First-principles data

PBE0-D3(BJ)//ωB97X-D3(BJ) run on the gas-phase dissociative electron attachment e⁻ + WI3 → WI2⁻ + I (remark: not checked against measurements) finished: thermochemical threshold energy at 0 K = 0.75 eV
r2SCAN+rVV10 run on Si(111), with one H on each top Si atom, reaction Si-H* + SiH3(NiPr2) → Si-SiH3* + HNiPr2 (ligand exchange on a hydrogen-ended surface), 1.15 nm² cell finished: length of the new Si-Si bond in the product = 2.34 Å
PBE0-D3(BJ)/SMD//B3LYP-D4 run on NH3-induced splitting of the Si–N bond in a water-solvated silicon nitride cluster (Si(OH)3-NHSiH3), 3 additional explicit water molecules, 1 M etchant, associative mechanism (remark: this method missed its lab check) finished: Gibbs energy of the third intermediate relative to the separated reactants (adduct, 25 °C) = 54.4 kJ/mol, Gibbs energy of the fourth transition state relative to the separated reactants (Si-N breaks, 25 °C) = 76.4 kJ/mol, Gibbs energy of the product complex relative to the separated reactants (25 °C) = 28.6 kJ/mol
r2SCAN+rVV10 run on β-Si3N4(0001) surface bearing 6.0 NH2 and 6.0 NH per nm², with adsorbed HF, molecularly adsorbed at 0.67 per nm² finished: shortest hydrogen bond (F-H···N, from the adsorbate's H to the acceptor) = 1.47 Å, largest change in F-H bond length on adsorption = 0.103 Å
LAK on r2SCAN geometries run on amorphous InGaZnO4 (cooled at 270 K/ps), O atom (neighbours Zn at 1.88 Å (which has 4 O), Zn at 1.92 Å (4 O), Zn at 1.98 Å (4 O), Zn at 2.14 Å (5 O); 3.51 Å from the defect) at an O vacancy (charge 0; the missing O was bonded to 1 In, 1 Ga and 2 Zn; nearest metals Zn at 1.7 Å, Zn at 1.7 Å, Ga at 1.7 Å, In at 2.4 Å and In at 3.4 Å) (remark: such values missed their lab check; a learned potential made the glass; includes a lasting rearrangement of the glass; the sign means little, as η is near 1) finished: quadrupole coupling C_Q of ¹⁷O = 3.20 MHz, field-gradient asymmetry η = 0.94
r2SCAN+rVV10 run on InF3(01-12), reaction In(C2H5)* + F* + Zn(C2H5)2(g) → In(C2H5)2* + ZnF(C2H5)(g) at a top In atom (originally bonded to 6 F), in-plane supercell area: 1.17 nm2 (remark: not checked against measurements; a state may be metastable) finished: reaction energy of the ligand's uptake = 0.90 eV
r2SCAN+rVV10 run on (001)-oriented polar orthorhombic Hf0.5Zr0.5O2 (space group Pca2_1) between short-circuited titanium-terminated TiN(111) electrodes, 8 cation planes thick, ordered alloy, rock-salt TiN strained to fit the film, abrupt single-domain model, polarization counted from cubic fluorite, with 1/2 O added for each outermost cation at its top interface, polarized away from the top interface, planes counted from the interface that the polarization points away from (remark: not checked against measurements; the film became distorted at an interface) finished: out-of-plane polar cation-anion offset in cation plane 7 = 0.18 Å
DD-r2SCAN run on monoclinic HfO2 (P21/c), Ti on Hf's site next to interstitial H, in its lowest form at each charge (remark: the supercell may bias an open shell's anisotropy; not checked against measurements) finished: slope of the formation energy with tensile biaxial strain in the (001) plane (charge 0) = -4 meV/%, slope of the formation energy with tensile strain under uniaxial stress along [100] (charge 0) = -9 meV/%
transition-state theory on HSE06-D3(BJ)//r2SCAN+rVV10 run on amorphous Ta2O5 with 4.7 OH/nm², tetrakis(dimethylamido)hafnium adsorbed on a full inhibitor layer of ethanol (bound by EtOH + OH* → C2H5O* + H2O; 4.7 per nm²), 1.27 nm² periodic slab model (remark: not checked against measurements; one patch of a glass that a learned potential made; the slab has a lower form; with estimated vibrations) finished: log10 of the rate constant of molecular desorption in s⁻¹ (150 °C) = 11.7
HISS run on monoclinic ZrO2, Zr-site Cr, net spin moment: 0 μB for charge +2, 1 μB for charge +1 (remark: the same atoms are lower as another defect; the spin is unsure; a lower electronic state was found; such values missed their lab check) finished: relaxation energy (charge +2, from the geometry of charge +1) = 1.33 eV, Huang Rhys factor (charge +2, from the geometry of charge +1) = 30, effective phonon energy (charge +2, along the +2/+1 configuration coordinate) = 39 meV, relaxation energy (charge +1, from the geometry of charge +2) = 1.40 eV, Huang Rhys factor (charge +1, from the geometry of charge +2) = 44, effective phonon energy (charge +1, along the +2/+1 configuration coordinate) = 27 meV
rev-vdW-DF2//r2SCAN+rVV10 run on NH2/NH3-terminated AlN(0001), with NH2 on 3/4 and NH3 on 1/4 of the topmost Al atoms, reaction N-H* + Hf(MeCp)2Me(OMe) → N-Hf(MeCp)2(OMe)* + CH4 (Hf(MeCp)2Me(OMe) = methoxo(methyl)bis(methylcyclopentadienyl)hafnium), 1.00 nm² periodic slab model (remark: r2SCAN+rVV10 missed its lab check on barriers; an approximate top, which may be no true saddle; the polar slab has an unscreened field; the saddle may be that of another motion) finished: activation barrier (from the adsorbed state) = 2.11 eV, transition-state energy (relative to the separated reactants) = 1.39 eV
r2SCAN+rVV10 run on Mo(110)-(2×1) with 0.5 ML of O in threefold hollow sites, surface Mo atom (bonded to O and 10 Mo, and to C of the adsorbate; 1.0 Å below the adsorbate-free surface's top heavy atom) beside intact adsorbed Mo(CO)6, surface concentration Γ = 0.89 nm⁻² (remark: at best metastable, as a reacted form is lower) finished: bond length Mo-O = 2.11 Å, shortest bond length Mo-Mo = 2.65 Å, longest bond length Mo-Mo = 3.29 Å, bond length Mo-C (to the adsorbate) = 2.02 Å